Simulation summary

luzonite Ga<sub>3</sub>AlAs<sub>4</sub>, molybdenum in an interstitial position (Mo<sub>i</sub>), alloy with an ordered atomic arrangement
functional: r²SCAN
molybdenum Bader net charge at a total defect charge of +2: 0.55 e
molybdenum Bader net charge at a total defect charge of +1: 0.37 e
molybdenum Bader net charge at a total defect charge of 0: 0.20 e

tellurobismuthite (Bi<sub>2</sub>Te<sub>3</sub>), molybdenum substitutional on bismuth (MoBi)
functional: r2SCAN+rVV10
molybdenum Bader net charge at a total defect charge of 0: 0.94 e